First-principles data

At the r²SCAN level, Y₂Co₂Al [No. 71] shows an yttrium electric field gradient (Vzz) of 8.06 ×10²¹ V/m², a η of the EFG at Y of 0.88, a cobalt electric field gradient (Vzz) of -3.72 ×10²¹ V/m², a η of the EFG at Co of 0.42, a magnitude of CQ(Co) of 37.8 MHz and a maximum cobalt nuclear quadrupole resonance (NQR) frequency of 7.94 MHz.
According to r²SCAN, SrPdZnGe2 [I-4m2] has a germanium electric field gradient (Vzz) of 5.73 ×10²¹ V/m², a η of the EFG at Ge of 0.06, a magnitude of CQ(Ge) of 27.1 MHz and a maximum germanium nuclear quadrupole resonance (NQR) frequency of 4.52 MHz.
According to r²SCAN, Zr2CS MAX phase [P63/mmc] has a sulfur electric field gradient (Vzz) of 2.54 ×10²¹ V/m², a η of the EFG at S of 0.00, a magnitude of CQ(S) of 4.26 MHz and a maximum sulfur nuclear quadrupole resonance (NQR) frequency of 2.13 MHz.
At the r²SCAN level, ordered YSe₀.₈S₀.₂ [No. 139] shows a sulfur electric field gradient (Vzz) of -2.04 ×10²¹ V/m², a η of the EFG at S of 0.00, a magnitude of CQ(S) of 3.42 MHz and a maximum sulfur nuclear quadrupole resonance (NQR) frequency of 1.71 MHz.
At the r2SCAN+rVV10 level, C₁₃H₁₄F₃NO₃ [No. 4] shows a nitrogen electric field gradient (Vzz) of -7.56 ×10²¹ V/m², a η of the EFG at N of 0.32, a magnitude of CQ(N) of 3.74 MHz and a maximum nitrogen nuclear quadrupole resonance (NQR) frequency of 3.10 MHz.
According to r²SCAN, CaPtAl₄ [No. 63] has a calcium electric field gradient (Vzz) of 2.49 ×10²¹ V/m², a η of the EFG at Ca of 0.13, a magnitude of CQ(Ca) of 2.46 MHz and a maximum calcium nuclear quadrupole resonance (NQR) frequency of 0.526 MHz.
According to r²SCAN, Pd₈Ga₂P [No. 12] has a gallium electric field gradient (Vzz) of 4.38 ×10²¹ V/m², a η of the EFG at Ga of 0.13, a magnitude of CQ(Ga) of 18.1 MHz, a maximum gallium nuclear quadrupole resonance (NQR) frequency of 9.09 MHz, a phosphorus electric field gradient (Vzz) of -2.30 ×10²¹ V/m² and a η of the EFG at P of 0.90.
According to r²SCAN, K3Yb(PO4)2 [C2/m] has a phosphorus electric field gradient (Vzz) of -2.37 ×10²¹ V/m² and a η of the EFG at P of 0.14.
According to r²SCAN, Ca₂Co(CN)₂ [No. 72] has a calcium electric field gradient (Vzz) of 2.09 ×10²¹ V/m², a η of the EFG at Ca of 0.09, a magnitude of CQ(Ca) of 2.06 MHz, a maximum calcium nuclear quadrupole resonance (NQR) frequency of 0.441 MHz, a cobalt electric field gradient (Vzz) of -6.53 ×10²¹ V/m² and a η of the EFG at Co of 0.01.
According to r²SCAN, BaNb₈O₁₄ [No. 55] has a barium electric field gradient (Vzz) of -5.24 ×10²¹ V/m², a η of the EFG at Ba of 0.31, a magnitude of CQ(Ba) of 29.9 MHz and a maximum barium nuclear quadrupole resonance (NQR) frequency of 15.2 MHz.
At the r²SCAN level, La₁₂Ru₆In [No. 204] shows a lanthanum electric field gradient (Vzz) of -13.9 ×10²¹ V/m², a η of the EFG at La of 0.50, a magnitude of CQ(La) of 69.1 MHz, a maximum lanthanum nuclear quadrupole resonance (NQR) frequency of 14.4 MHz, a ruthenium electric field gradient (Vzz) of 7.08 ×10²¹ V/m² and a η of the EFG at Ru of 0.75.
According to r2SCAN+rVV10, K₃ScPu₂S₆ [No. 12] has a scandium electric field gradient (Vzz) of 0.32 ×10²¹ V/m², a η of the EFG at Sc of 0.18, a magnitude of CQ(Sc) of 1.70 MHz and a maximum scandium nuclear quadrupole resonance (NQR) frequency of 0.362 MHz.
According to r²SCAN, Sc₆Zr₂Ti [No. 136] has a zirconium electric field gradient (Vzz) of -2.12 ×10²¹ V/m², a η of the EFG at Zr of 0.94, a magnitude of CQ(Zr) of 9.03 MHz, a maximum zirconium nuclear quadrupole resonance (NQR) frequency of 2.41 MHz, a titanium electric field gradient (Vzz) of 1.04 ×10²¹ V/m² and a η of the EFG at Ti of 0.25.
According to r2SCAN+rVV10, PtV₂S₆ [No. 12] has a vanadium electric field gradient (Vzz) of 2.52 ×10²¹ V/m², a η of the EFG at V of 0.32, a magnitude of CQ(V) of 3.16 MHz and a maximum vanadium nuclear quadrupole resonance (NQR) frequency of 0.671 MHz.
According to r²SCAN, HfRuGa₅ [No. 123] has a hafnium electric field gradient (Vzz) of -11.6 ×10²¹ V/m², a η of the EFG at Hf of 0.00, a magnitude of CQ(Hf) of 945 MHz, a maximum hafnium nuclear quadrupole resonance (NQR) frequency of 203 MHz, a ruthenium electric field gradient (Vzz) of 1.45 ×10²¹ V/m² and a η of the EFG at Ru of 0.00.
According to r2SCAN+rVV10, C₇H₃CdNO₄ [No. 14] has a cadmium electric field gradient (Vzz) of 4.60 ×10²¹ V/m², a η of the EFG at Cd of 0.79, a nitrogen electric field gradient (Vzz) of -7.35 ×10²¹ V/m², a η of the EFG at N of 0.20, a magnitude of CQ(N) of 3.63 MHz and a maximum nitrogen nuclear quadrupole resonance (NQR) frequency of 2.90 MHz.
According to r²SCAN, MgPdTe [No. 5] has a tellurium electric field gradient (Vzz) of -9.60 ×10²¹ V/m² and a η of the EFG at Te of 0.55.
According to r²SCAN, La₂TiRh₃P₄ [No. 115] has a lanthanum electric field gradient (Vzz) of -2.14 ×10²¹ V/m², a η of the EFG at La of 0.97, a magnitude of CQ(La) of 10.7 MHz, a maximum lanthanum nuclear quadrupole resonance (NQR) frequency of 2.06 MHz, a titanium electric field gradient (Vzz) of 1.70 ×10²¹ V/m² and a η of the EFG at Ti of 0.00.
At the r2SCAN+rVV10 level, La₃MnS₆ [No. 36] shows a manganese electric field gradient (Vzz) of -7.27 ×10²¹ V/m², a η of the EFG at Mn of 0.64, a magnitude of CQ(Mn) of 58.0 MHz and a maximum manganese nuclear quadrupole resonance (NQR) frequency of 16.3 MHz.
At the r2SCAN+rVV10 level, Cs₂SnS₁₄ [No. 14] shows a tin electric field gradient (Vzz) of -1.39 ×10²¹ V/m² and a η of the EFG at Sn of 0.98.
At the r²SCAN level, CaRu₂PN [No. 63] shows a calcium electric field gradient (Vzz) of 0.89 ×10²¹ V/m², a η of the EFG at Ca of 0.09, a magnitude of CQ(Ca) of 0.880 MHz, a maximum calcium nuclear quadrupole resonance (NQR) frequency of 0.188 MHz, a ruthenium electric field gradient (Vzz) of 6.26 ×10²¹ V/m² and a η of the EFG at Ru of 0.94.
At the r²SCAN level, AgCrHfS₄ [No. 74] shows a silver electric field gradient (Vzz) of -4.14 ×10²¹ V/m², a η of the EFG at Ag of 0.69, a chromium electric field gradient (Vzz) of -1.05 ×10²¹ V/m², a η of the EFG at Cr of 0.51, a magnitude of CQ(Cr) of 3.81 MHz and a maximum chromium nuclear quadrupole resonance (NQR) frequency of 1.98 MHz.
According to r²SCAN, TaON [No. 109] has a tantalum electric field gradient (Vzz) of 21.2 ×10²¹ V/m², a η of the EFG at Ta of 0.22, a magnitude of CQ(Ta) of 1627 MHz, a maximum tantalum nuclear quadrupole resonance (NQR) frequency of 347 MHz, an oxygen electric field gradient (Vzz) of -1.72 ×10²¹ V/m² and a η of the EFG at O of 0.74.
According to r2SCAN+rVV10, C16H14O2S [P-1] has a sulfur electric field gradient (Vzz) of -22.4 ×10²¹ V/m², a η of the EFG at S of 0.81, a magnitude of CQ(S) of 37.6 MHz and a maximum sulfur nuclear quadrupole resonance (NQR) frequency of 20.8 MHz.